First-principles data

GaPtSc [Pnma] by RPBE + Boltzmann transport (remark: the same calculation in r2SCAN missed its lab check) -> phonon-limited electrical resistivity along a at 673 K 53.9 micro-ohm cm, phonon-limited electrical resistivity along b at 673 K 68.8 micro-ohm cm, phonon-limited electrical resistivity along c at 673 K 108 micro-ohm cm, direction-averaged phonon-limited resistivity at 673 K 70.9 micro-ohm cm